DFT results

| Formula | System | Method | Remark | Result |
|---|---|---|---|---|
| amorphous Si3N4 with 4.3×10¹⁴ cm⁻² NH2 and 4.3×10¹⁴ cm⁻² NH | reaction Mo(CO)6 → MoC6O6(NH2)* (in which the surface's Si-N bond parts, with what it took from the surface in brackets) at a full inhibitor layer of hexafluoroacetylacetone (enol) (bound by Hhfac + NH2* → C5HO2F6* + NH3; 1.7 per nm²), slab cell with a surface area of 1.16 nm² | HSE06-D3(BJ)//r²SCAN+rVV10 | not checked against measurements; its edge-sharing tetrahedra may be unusually reactive; one patch of a glass that a learned potential made; the slab has a lower form | apparent barrier (transition state vs. separated reactants) 1.28 eV; activation barrier from the adsorbed state 1.68 eV; change in transition-state energy on inhibition, inhibited minus uninhibited, most favourable site on each surface 0.40 eV; reaction energy from the separated reactants to the adsorbed products -0.09 eV |
| bare Ni(111) | ordered monolayer of the thiol C4H10S (R-SH → RS* + ½ H2, R = butyl), 4.81 molecules per nm², 1 per cell | BEEF-vdW on rev-vdW-DF2 geometries | not checked against measurements | reaction energy per molecule relative to the uncoated surface and gas-phase molecules (negative = favorable) -1.47 eV; work function of the bare surface 5.28 eV |